DFT results

CuInP2S6-type monolayer of CuGaP2Se6 at the transition state of uniform reversal with its dipole opposite to the polar form's, the polar form is taken with its dipole pointing up, in an applied vertical field D/ε0, positive upward, atoms held fixed | LDA (remark: not checked against measurements) | energy relative to its polar form at -2 V/nm: 2.69 meV per 10-atom cell | energy relative to its polar form at -1 V/nm: 12.36 meV per 10-atom cell | energy relative to its polar form at -0.4 V/nm: 18.21 meV per 10-atom cell | energy relative to its polar form at 0 V/nm: 22.13 meV per 10-atom cell | energy relative to its polar form at 0.4 V/nm: 26.06 meV per 10-atom cell | energy relative to its polar form at 1 V/nm: 31.99 meV per 10-atom cell
clean C54-TiSi2(001) slab, Mo atom (in C6MoO5; bonded to 6 C) of reacted Mo(CO)6 (split into C6MoO5 (on Si and Ti) and O (on Si and Ti)), coverage 0.64 per nm² | r2SCAN on r2SCAN+rVV10 geometries (remark: the thin slab distorts; the surface is metastable, as it has a lower form; other products may be lower) | ground-state QTAIM charge of Mo: 1.36 e | Bader charge on Mo in the core-hole state, including the charge of the hole: 1.06 e | core-hole-induced increase in the adsorbate's Bader electron count (overestimates CT): 0.59
HfZrO4 [Cmmm], interstitial Ag | HSE06 (remark: a lower state may be missing; the carriers may be the host's own; less sure for a partly filled d or f shell; the host's gap may be too narrow; this method missed its lab check) | transition level ε(3+/2+) measured from the VBM: 1.02 eV | transition level ε(3+/2+) measured down from the CBM: 4.34 eV | transition level ε(2+/+) measured from the VBM: 1.51 eV | transition level ε(2+/+) measured down from the CBM: 3.85 eV | transition level ε(+/-) measured from the VBM: 4.67 eV | transition level ε(+/-) measured down from the CBM: 0.69 eV
CH3CHCH2(ad) → CH2CHCH2(ad) + H(ad) on Al/Rh-terminated RhAl(110) precovered with Al(CH3) at 5.9 × 10¹⁴ cm⁻², 1.01 nm² cell | RPBE//rev-vdW-DF2 (remark: the layer rearranges into a higher form than its reference, and a lower one may exist; it binds differently on the clean surface) | difference in gas-referenced transition-state energy between the covered and clean surfaces (covered − clean): 3.21 eV
pristine GaN (10-10) facet, C atom (in C4H10AlO; bonded to H, O and 2 C) of reacted AlMe2(OiPr) (split into C4H10AlO (on Ga and N) and CH3 (on Ga)), coverage 1.01 per nm² | r2SCAN ΔSCF on r2SCAN+rVV10 geometries (remark: its lab check passed, but had no case like this; other products may be lower) | C 1s binding energy (referenced to the vacuum level of the adsorbate-free surface, calibrated to one measured line): 291.63 eV
NO adsorbed on ethylbenzene-precovered Mo(110) (1.7 PhEt/nm²), 1.75 nm² cell, PhEt: ethylbenzene | optB88-vdW//rev-vdW-DF2 (remark: the same calculation in rev-vdW-DF2 missed its lab check on clean surfaces; the search may have missed a lower arrangement of the layer) | adsorption energy, with more negative values meaning stronger binding: -3.90 eV
reaction 5 Ni(CH2CHCH2)Cp(g) + 8 AlI3(g) + 5/2 H2(g) → Ni5Al3(s) + 5 AlCp(g) + 5 C2H2(g) + 12 I2(g) + 5 CH4(g) | r2SCAN+rVV10//rev-vdW-DF2 (remark: this method missed its lab check, putting depositions too far uphill) | reaction energy (electronic): 28.18 eV | Gibbs reaction energy at 200 °C, all gases at 1 bar each: 20.63 eV | Gibbs reaction energy at 300 °C, all gases at 1 bar each: 19.13 eV | Gibbs reaction energy at 400 °C, all gases at 1 bar each: 17.66 eV
silicon carbide [F-43m, cubic], in tension along [211], other stresses relaxed | RPBE (remark: the same calculation in r2SCAN missed its lab check) | ideal tensile strength (first maximum of the true stress): 45.8 GPa
the reaction SiH3Cl* → SiH2Cl* + H* on Ru/Si-terminated CsCl-type RuSi(110) precovered with 14.4 Si per nm², 0.97 nm² cell | optB88-vdW//rev-vdW-DF2 (remark: the same calculation in rev-vdW-DF2 missed its lab check on clean surfaces' barriers; it binds differently on the clean surface) | difference in gas-referenced transition-state energy between the covered and clean surfaces (covered − clean): 1.57 eV
T-phase (P4mm) BaTiO3 (001) layer between two grounded Pt (001) contacts, 17 cation planes thick, ending in TiO2, fcc Pt strained to fit the film, abrupt single-domain model, with Nb in place of all the outermost cations at its top interface, polarized toward the top interface, reached by spontaneous reversal from the opposite polarity, planes counted from the interface that the polarization points away from | r2SCAN+rVV10 (remark: not checked against measurements) | out-of-plane component of the cation–anion relative polar displacement for cation layer 7: 0.15 Å | out-of-plane component of the cation–anion relative polar displacement for cation layer 8: 0.14 Å | out-of-plane component of the cation–anion relative polar displacement for cation layer 9: 0.15 Å | out-of-plane component of the cation–anion relative polar displacement for cation layer 10: 0.14 Å | out-of-plane component of the cation–anion relative polar displacement for cation layer 11: 0.15 Å | out-of-plane component of the cation–anion relative polar displacement for cation layer 12: 0.14 Å
amorphous In-Ga-Zn oxide (In:Ga:Zn = 3:1:1), Zn atom (bonded to 4 O at 1.88 to 2.02 Å), defect-free, quenched sample 6 | HSE06 on r2SCAN geometries (remark: such values missed their lab check; a learned potential made the glass) | C_Q (e²qQ/h) of ⁶⁷Zn: 23.1 MHz
amorphous Ga-Zn-O with Ga:Zn = 1:5, O atom (bonded to 1 Ga and 3 Zn; 3.86 Å from the defect) at interstitial H (charge -1; as a hydroxyl; nearest metals Zn at 2.3 Å, Zn at 2.3 Å, Zn at 2.4 Å, Zn at 2.4 Å and Zn at 2.5 Å) | HSE06 on r2SCAN geometries (remark: such values missed their lab check; a learned potential made the glass; it may ionize in a larger cell; metals trap two of the electrons, and in HSE06 such forms are almost never as stable as charge +1; includes a lasting rearrangement of the glass) | C_Q(¹⁷O): -3.00 MHz